DFT results

intermetallic ZrPdAg(1 1 0) surface (I4mm), d_slab = 7.4 Å / r²SCAN / mean NN distance 2.762 Å / film thickness measured between the outermost atomic centers 4.971 Å / min. internuclear distance 2.685 Å
tin platinum selenide SnPtSe4 (C2/m), two-dimensional (2D) nanosheet, 3 layers thick / r2SCAN+rVV10 / mean NN distance 2.553 Å / vertical height h between the lowest and highest atoms 14.92 Å / avg. interlayer spacing 5.956 Å
intermetallic TaNiGa(1 1 0) surface (I4mm), d_slab = 12.1 Å / r²SCAN / mean NN distance 2.481 Å / film thickness measured between the outermost atomic centers 10.51 Å / min. internuclear distance 2.348 Å
rhodium palladium arsenide RhPd3As8 (R-3), (0001) surface plane, d_slab = 3.5 Å / r²SCAN / mean NN distance 2.534 Å / film thickness measured between the outermost atomic centers 1.583 Å / min. internuclear distance 2.508 Å
CrB-type vanadium monoboride(1 0 0) surface, d_slab = 9.0 Å / r²SCAN / mean NN distance 1.965 Å / film thickness measured between the outermost atomic centers 7.438 Å / min. internuclear distance 1.714 Å
VTe4 (P4/nbm), sheet, 2 layers / r2SCAN+D3(BJ) / mean NN distance 2.861 Å / vertical height h between the lowest and highest atoms 10.47 Å / avg. interlayer spacing 7.173 Å
tin zinc oxide SnZnO2 (Pm), (0 1 0) surface plane, d_slab = 15.3 Å / r²SCAN / mean NN distance 1.995 Å / film thickness measured between the outermost atomic centers 13.74 Å / min. internuclear distance 1.883 Å
strontium silver aluminum selenide SrAg2AlSe4 (I222), (0 0 1) surface plane, d_slab = 3.9 Å / r²SCAN / mean NN distance 2.535 Å / film thickness measured between the outermost atomic centers 2.656 Å / min. internuclear distance 2.431 Å
CaAuAs (P-6m2), (11-20) surface, 6.5 Å film / r²SCAN / mean NN distance 2.673 Å / film thickness measured between the outermost atomic centers 4.835 Å / min. internuclear distance 2.497 Å
zirconium manganese germanide ZrMn6Ge6 (P6/mmm), (10-11) surface plane, d_slab = 11.5 Å / GGA-PBEsol / mean NN distance 2.486 Å / film thickness measured between the outermost atomic centers 10.29 Å / min. internuclear distance 2.419 Å
La4N2O3 (C2/m), (010) surface, 7.3 Å film / HSE / mean NN distance 2.252 Å / film thickness measured between the outermost atomic centers 5.341 Å / min. internuclear distance 2.149 Å
GaGe2Sb (I-42d), (110) surface, 8.4 Å film / r²SCAN / mean NN distance 2.510 Å / film thickness measured between the outermost atomic centers 7.142 Å / min. internuclear distance 2.431 Å
ZrTa2 (P63/mmc), (10-10) surface, 14.4 Å film / r²SCAN / mean NN distance 2.862 Å / film thickness measured between the outermost atomic centers 12.76 Å / min. internuclear distance 2.589 Å
rhodium palladium oxide RhPdO2 (R-3m), (10-10) surface plane, d_slab = 3.5 Å / r²SCAN / mean NN distance 1.925 Å / film thickness measured between the outermost atomic centers 3.193 Å / min. internuclear distance 1.844 Å
Ge2Si5C (Cm), (010) surface, 3.7 Å film / r²SCAN / mean NN distance 2.073 Å / film thickness measured between the outermost atomic centers 3.943 Å / min. internuclear distance 1.801 Å
lanthanum palladium phosphide La2Pd6P (R-3m), (0001) surface plane, d_slab = 17.0 Å / r²SCAN / mean NN distance 2.521 Å / film thickness measured between the outermost atomic centers 14.47 Å / min. internuclear distance 2.388 Å
intermetallic PdAuIn2(10-10) surface (P-3m1), d_slab = 3.6 Å / r²SCAN / mean NN distance 2.663 Å / film thickness measured between the outermost atomic centers 1.831 Å / min. internuclear distance 2.642 Å
calcium nickel germanide Ca2Ni2Ge, (100)-cut slab, ≈9-Å-thick layer with the outermost Ca substituted by Li, indices in the ordered crystal's lattice basis / GGA-PBEsol / mean NN distance 2.466 Å / vertical height h between the lowest and highest atoms 6.885 Å / substituent–host NN distance in the slab 2.674 Å
intermetallic Pt4Ni3Ga(1 0 0) surface (I4/mmm), d_slab = 9.6 Å / GGA-PBEsol / mean NN distance 2.570 Å / film thickness measured between the outermost atomic centers 7.984 Å / min. internuclear distance 2.531 Å
intermetallic Ti2NiAl3(10-10) surface (P63/mmc), d_slab = 8.8 Å / GGA-PBEsol / mean NN distance 2.565 Å / film thickness measured between the outermost atomic centers 7.603 Å / min. internuclear distance 2.438 Å
calcium indium nitride CaInN, (100)-cut slab, ≈11-Å-thick layer with the outermost In substituted by Tl, indices in the ordered crystal's lattice basis / GGA-PBEsol / mean NN distance 2.163 Å / vertical height h between the lowest and highest atoms 9.753 Å / substituent–host NN distance in the slab 2.111 Å
Ti6C2N(0 0 1) surface (P42/mnm), d_slab = 9.2 Å / r²SCAN / mean NN distance 2.047 Å / film thickness measured between the outermost atomic centers 7.617 Å / min. internuclear distance 1.959 Å
lanthanum cobalt germanide LaCoGe3 (I4mm), (1 0 0) surface plane, d_slab = 8.6 Å / r²SCAN / mean NN distance 2.473 Å / film thickness measured between the outermost atomic centers 6.677 Å / min. internuclear distance 2.249 Å
Ca5MnP4 (Cm), (010) surface, 8.1 Å film / r²SCAN (remark: not the ground state) / mean NN distance 2.638 Å / film thickness measured between the outermost atomic centers 6.410 Å / min. internuclear distance 2.295 Å